Calculated properties

orthorhombic Sr₃TiRu₂O₉ in Cmmm, under uniaxial strain of +0.75% in the [100] direction | PBE | D(E) averaged from about 0.4 eV below to about 0.4 eV above EF: 0.347 states/eV per atom | spin polarization P close to the Fermi level: -21.07 % | highest spin moment of any atom: 1.243 μ_B | ΔE vs. the undeformed cell: 0.470 meV/atom | uniaxial tensile stress (negative in compression): 1.616 GPa